Computed values

| Crystal | Symmetry | Case | Functional | γ_surf [J m-2] |
|---|---|---|---|---|
| Mg4Cd3Se2S5 | I-4m2 | (100)-oriented surface | DFT-r2SCAN | 0.5 |